Calculated properties

According to LDA, baddeleyite-type (P21/c) HfO2 with 12.5% W substitution and 6.25% charge-compensating vacancies, both as a share of cation sites (cell and ions relaxed to zero stress, single Hf26W4O64 SQS cell) (remark: not checked against measurements) has an energy above the polar orthorhombic phase (Pca2_1) of -62.4 meV per formula unit. According to B3LYP-D4/C-PCM, the intermediate in the aqueous cleavage of the Ge-Ge bond of Ge(GeH3)2(OH)-GeH3 (a cluster model of germanium) by HF2⁻ (3 further explicit waters, etchant at 1 mol/L, direct path with no adduct; at this point: with the bond broken and a new group on the center) has a Ge-Ge bond distance (bond to the leaving group) of 3.955 Å, a d(Ge–F) of the new bond of 1.832 Å and a ∠(new ligand–central atom–leaving group) of 172 degrees.